Computed values

Re (hcp) bicrystal with a (20-25) symmetric tilt boundary, rotation axis [1-210] was studied in r2SCAN (remark: not checked against measurements; a lower structure may exist), where its W_sep (to plain, relaxed crystal faces) equals 5.79 J/m^2.

the Σ9 (114)[1-10] symmetric tilt grain boundary in rock-salt TiC was studied in r2SCAN (remark: not checked against measurements), where its W_sep (to plain, relaxed crystal faces) equals 4.92 J/m^2 and its W_sep (perfect crystal, cleaved on the boundary planes) equals 6.77 J/m^2.

Within r2SCAN, the Σ37 (750)[001] symmetric tilt grain boundary in bcc Ta (remark: not checked against measurements) is found to have a W_sep (to plain, relaxed crystal faces) of 4.23 J/m^2 and a W_sep (perfect crystal, cleaved on the boundary planes) of 5.35 J/m^2.

the Σ11 [1-10] (441)_1/(-2-25)_2 asymmetric tilt boundary in an fcc Au bicrystal was studied in r2SCAN (remark: not checked against measurements; a lower structure may exist; may depend on the cell's size), where its W_sep (to plain, relaxed crystal faces) equals 1.76 J/m^2.

Within r2SCAN, the boundary of a (31-43) twin in WC (structure type WC) (remark: not checked against measurements) is found to have a W_sep (to plain, relaxed crystal faces) of 5.01 J/m^2 and a W_sep (perfect crystal, cleaved on the boundary planes) of 8.62 J/m^2.

Within r2SCAN, the Σ59 (7-13)[11-2] symmetric tilt grain boundary in diamond-cubic Si (remark: not checked against measurements) is found to have a W_sep (to plain, relaxed crystal faces) of 2.47 J/m^2 and a W_sep (perfect crystal, cleaved on the boundary planes) of 3.25 J/m^2.

Within r2SCAN, the Σ89 (850)[001] symmetric tilt grain boundary in fcc Al (remark: not checked against measurements) is found to have a W_sep (to plain, relaxed crystal faces) of 1.69 J/m^2 and a W_sep (perfect crystal, cleaved on the boundary planes) of 2.32 J/m^2.

Within r2SCAN, the β-Sn (312) twin boundary (remark: not checked against measurements; r2SCAN puts another bulk phase lower; may depend on the cell's size) is found to have a W_sep (to plain, relaxed crystal faces) of 0.86 J/m^2.

the symmetric Σ11 coincidence site lattice boundary with boundary plane (332) and tilt axis [1-10] in face-centred cubic silver was studied in r2SCAN (remark: not checked against measurements), where its W_sep (to plain, relaxed crystal faces) equals 1.53 J/m^2 and its W_sep (perfect crystal, cleaved on the boundary planes) equals 1.97 J/m^2.

the (42-61) twin boundary in A3 Ru was studied in r2SCAN (remark: not checked against measurements), where its W_sep (to plain, relaxed crystal faces) equals 5.02 J/m^2 and its W_sep (perfect crystal, cleaved on the boundary planes) equals 7.04 J/m^2.

Within r2SCAN, the Σ99 (557)[1-10] symmetric tilt grain boundary in rock-salt TiN (remark: not checked against measurements) is found to have a W_sep (to plain, relaxed crystal faces) of 4.18 J/m^2 and a W_sep (perfect crystal, cleaved on the boundary planes) of 6.58 J/m^2.

Within r2SCAN, the Σ83 (119)[1-10] symmetric tilt grain boundary in fluorite NiSi2 (remark: not checked against measurements) is found to have a W_sep (to plain, relaxed crystal faces) of 2.45 J/m^2 and a W_sep (perfect crystal, cleaved on the boundary planes) of 3.35 J/m^2.